formula  symmetry  system  method  remark  conduction-band effective mass [mₑ]
Sn3ZrS8  -  ultrathin sheet, -0.75% uniaxial strain in its plane, at right angles to a shortest lattice vector  LDA  doubtful: the differences between the cells may be largely numerical noise or rounding  0.35
Zn6MgO7  #8  +1.5% biaxial strain in the (001) plane  PBE  -  0.16
ZrTiO4  #166  -  LAK  -  1.13
LiNa4F5  #166  -  PBEsol  -  0.61